MgHf4Zr5 (space group P4/mmm, No. 123) | LDA (remark: doubtful: it includes the strain energy of another functional's geometry) | formation energy 0.07 eV/atom